PBEsol predicts that α-B₆O (+0.8% uniaxial strain along [1-100]) (remark: without LO-TO splitting) has a highest optical phonon frequency at Γ of 1144 1/cm.